Simulation summary

aqueous conversion of [HfCl(OH)3(H2O)2] (distorted octahedral, singlet) to [HfCl(OH)3(H2O)3] (capped octahedral, singlet), balanced by liquid water
functional: r2SCAN-D4/SMD//B3LYP-D4 with no outer waters
remark: not checked against measurements
standard ΔG at 25 °C: 23.1 kJ mol⁻¹

β-Si₃N₄(0001) (NH₂: 6.0 nm⁻², NH: 6.0 nm⁻²), band of the bend of CH bonded to two C and Hf (the 4th highest in wavenumber of 5 such; 2 modes per cell) at the reacting site after the step N-H* + HfCp(NMe2)3 → N-Hf(C5H5)(NMe2)2* + HNMe2, 1.5 nm² cell
functional: r2SCAN+rVV10
remark: such values missed their lab check in r2SCAN+rVV10; the product may have lower forms
lower end of the band's harmonic frequency range: 905 cm^-1
highest harmonic frequency in the band: 924 cm^-1

monoclinic ZrO₂ [P2₁/c, #14], H interstitial defect (Hᵢ), charge 0, spin 1/2, about C1 symmetry, nucleus: Zr with 7 O at 2.13 to 2.26 Å and 1 H at 2.36 Å, with the most spin
functional: DD-PBE0 on HSE06 geometries
remark: this charge is never the stable one
Voronoi atomic spin population ρ: 0.349 electrons

an extra Ru atom in amorphous Si4O5N2, charge -1, Fermi level at mid-gap, mean over cells' lowest sites
functional: r²SCAN
remark: not checked against measurements; a learned potential made the glass
E_sol vs. bulk Ru: 3.40 eV
solution energy relative to a free Ru atom: -2.87 eV

dissociation of adsorbed CN into C and N adatoms on the Al-terminated Al₃Ta(110) surface
functional: harmonic transition-state theory on optB88-vdW//rev-vdW-DF2
remark: the same calculation in rev-vdW-DF2 missed its lab check on barriers
log10(k_1/s⁻¹), forward step, T = 200 °C: -0.9
log10(k_1/s⁻¹), forward step, T = 300 °C: 1.5
log10(k_1/s⁻¹), forward step, T = 400 °C: 3.2
log10 of the reverse rate constant in s⁻¹ at 300 °C, per site at unit coverages: 3.1

Ge(100)-2×1:H, with a single H on every dimer atom, PCl3 adsorbed, 1.28 nm² cell, gas at 10 Pa
functional: transition-state theory on optB88-vdW//r2SCAN+rVV10
remark: not checked against measurements
log10 of the equilibrium fractional coverage by the intact molecule at 250 °C, ignoring reactions: -9.0

amorphous In-Ga-Zn oxide (In:Ga:Zn = 2:1:3), O atom (bonded to 2 Ga and 1 Zn; 2.95 Å from the defect) at interstitial H (charge -1; as H on metal; nearest metals Ga at 1.6 Å, Ga at 2.0 Å, Zn at 2.6 Å, Zn at 3.1 Å and In at 3.3 Å)
functional: LAK on r2SCAN geometries
remark: such values missed their lab check; a learned potential made the glass; usually not the lowest form at this charge
NQCC C_Q for ¹⁷O: 3.99 MHz

gaseous Ir(C2H4)⁺, triplet, cation of: (ethylene)iridium
functional: r2SCAN-D4//ωB97X-D3(BJ)
remark: the singlet is spin-contaminated, so the true gap is probably about twice this
ΔE_elec(singlet − triplet): 0.25 eV

peroxide defect (q = +2) formed by hole self-trapping in amorphous In-Zn oxide with In:Zn = 1:1, mean over sites at the top of the valence band, Fermi level at the conduction band minimum, against the perfect film
functional: HISS
remark: a learned potential made the glass; not checked against measurements, and a related check on crystals missed
charged-state formation energy (q = +2): 3.22 eV

SiH₂OC(CF₃)(CHC(CF₃)(O))(ads) → SiHOC(CF₃)(CHC(CF₃)(O))(ads) + H(ads) on Ir(111)
functional: RPBE//rev-vdW-DF2
remark: not checked against measurements; a pose with a barely broken bond is lower
energy change of the surface reaction, each species adsorbed on its own: -0.82 eV

gaseous InH(NEtMe)⁺, cation of: (ethylmethylamido)hydridoindium
functional: ωB97M-V//ωB97X-D3(BJ)
ground-state 2S + 1 value: 1

monoclinic HfO2 [P21/c], C on O's site next to N on O's site, charge 0, spin 1/2, on the O site with 4 Hf at a mean 2.20 Å and the O site with 3 Hf at a mean 2.08 Å, about C1 symmetry, nucleus: Hf with 6 O at 2.02 to 2.36 Å and 1 C at 2.31 Å, 2.31 Å from the atom with the most spin
functional: PBEsol on HSE06 geometries
remark: this charge is never the stable one
Voronoi atomic spin population ρ: 0.045 electrons

HfSiO₄ [I4₁/amd, #141], H–vacancy defect pair (Hᵢ–V_{Si}), charge -3, atom: O with 1 H at 0.98 Å and 2 Hf at 2.04 to 2.16 Å, 1.0 Å from the defect
functional: PBEsol ΔSCF on r2SCAN geometries
remark: such values missed their lab check
O 1s core-level binding energy shift from the defect-free crystal: -1.19 eV

gas-phase reaction MoCl5(NH2) → MoCl5 + NH2
functional: ωB97M(2)//PBE0-D3(BJ)
remark: not checked against measurements
bond dissociation enthalpy (BDE) at 298 K: 162.6 kJ mol⁻¹

Si-I, Y interstitial defect (Yᵢ), in its lowest form at each charge
functional: DD-r2SCAN
remark: the spin is unsure
V_rel (q = +1, E_F = VBM): 23.6 Å³
V_rel (q = +1, E_F = CBM): 20.9 Å³
formation energy shift per percent of tensile biaxial (001) strain, q = +1, at E_F = E_V: -185 meV/%
strain sensitivity of the defect formation energy under [110] uniaxial tensile stress, signed minimum over orientations (q = +1, Fermi level at VBM): -96 meV/%
formation energy change per unit tensile strain under [110] uniaxial stress, highest value over orientations, q = +1, E_F at the valence band maximum: -77 meV/%

Ti₅Si₃ [P6₃/mcm, #193], Co at the Ti position (Co_{Ti}), the lowest of the inequivalent sites
functional: optB86b-vdW on r2SCAN geometries
remark: not checked against measurements
dissolution energy of Co with elemental bulk Co and Ti as reference states: 0.80 eV

extra aluminum atom in amorphous SiO₂ with an OH content of one group per six Si atoms, charge +1, mean over cells
functional: r²SCAN
remark: not checked against measurements; the glass is a bond-switching model; a lower path may be missing
E_m for migration 10 Å away from the lowest-energy site: 4.05 eV

atomic B on Pt(111)
functional: r2SCAN+rVV10//rev-vdW-DF2
remark: the same calculation in rev-vdW-DF2 missed its lab check
formation energy relative to BH₃(g) and H₂(g): -1.80 eV

amorphous In-Ga-Zn-O (In:Ga:Zn = 4:2:3), Zn atom (bonded to 4 O; 3.10 Å from the defect) at an O vacancy holding one H (charge -1; as H on metal; the missing O was bonded to 1 In, 1 Ga and 2 Zn; nearest metals Zn at 1.6 Å, In at 2.0 Å, In at 2.2 Å, Zn at 2.3 Å and Ga at 3.0 Å)
functional: HSE06 on r2SCAN geometries
remark: such values missed their lab check; a learned potential made the glass; it may ionize in a larger cell; metals trap two of the electrons, and in HSE06 such forms are almost never as stable as charge +1
⁶⁷Zn C_Q: 15.9 MHz

SiH3OCH3 adsorbed on Si-terminated NbSi2(10-12)
functional: rev-vdW-DF2
remark: some starts fell apart, so it may be short-lived
ΔE_ZPE upon adsorption: 0 eV
net charge of the adsorbed species by Bader analysis: -0.81 e
adsorption-induced work function shift Δφ for a surface area of 1.53 nm² per adsorbate: -0.62 eV
upper end of the adsorbate's harmonic vibrational spectrum: 3048 cm^-1

wurtzite CdSe [P6₃mc, #186], Cl interstitial defect (Clᵢ), in the growth that favours it most, with chemical potentials relative to the elements of -1.42 eV for Cl
functional: r2SCAN+rVV10 with HSE06 band edges
remark: a lower state may be missing; not checked against measurements
defect formation energy ΔH_D,q (q = -1, E_F = E_V): 2.52 eV

reaction Ni(CH2CCH2)(Cp)* → Ni(Cp)* + CH2CCH2* on Ni-terminated δ-Ni2Si(100) (axes b < a < c)
functional: rev-vdW-DF2
d_TS(Ni-C), breaking bond: 2.18 Å
modulus of the imaginary harmonic frequency of the transition structure on a rigid slab: 120 cm^-1
transition-state net Bader charge of the adsorbate: -0.88 e
ZPE correction to the forward barrier: -0.01 eV

the reactant complex of the gas-phase ligand exchange TaF5 + Al(C2H5)3 → Ta(C2H5)F4 + Al(C2H5)2F, singlet
functional: PW6B95-D3(BJ)//ωB97X-D3(BJ)
remark: not checked against measurements
H_rel (298 K, separated reactants as zero): -50.8 kJ mol⁻¹

Ni₂Lu₃Ge₃ [Cmcm, #63], r2SCAN structure, axes a < b < c
functional: LAK + Boltzmann transport with a constant relaxation time
remark: the same calculation in r2SCAN missed its lab check on Hall coefficients for a constant mean free path; so anisotropic that a polycrystal's value can lie far from the mean
initial slope dρ_H/dB of the ordinary Hall resistivity for B ∥ a at 295 K (negative if electron-like): -5.72 ×10⁻¹⁰ m³/C
ordinary low-field Hall coefficient R_H for B ∥ b at 295 K (negative for electrons): 5.62 ×10⁻¹⁰ m³/C
normal Hall coefficient at 295 K in a weak magnetic field parallel to c (negative for n-type conduction): 11.9 ×10⁻¹⁰ m³/C
ordinary Hall effect (OHE) coefficient averaged over orientations at 295 K (weak field, negative for electrons): 3.94 ×10⁻¹⁰ m³/C